Computed values

Compound  Symmetry  observed  Functional  Remark  Result
CaLaCo4As4  P4/mmm  -  PBEsol+DMFT  -  calculated band gap 0.00 eV
8H-zinc sulphide  P63mc  band gap = 3.83 eV (8H)  hybrid DFT (HSE06)  -  calculated largest spacing between adjacent energy levels near the Fermi level 3.307 eV; calculated highest occupied to lowest unoccupied eigenvalue gap 3.307 eV
In3O6Sn2Ti  C2/m  -  DFT (LDA)  doubtful: it includes the strain energy of another functional's geometry  E_form -1.63 eV per atom
AgAuHf  P4/nmm  -  PET-OMAD-S (machine-learned potential)  -  softest optical mode frequency at q = 0 (negative if unstable) 74.01 cm^-1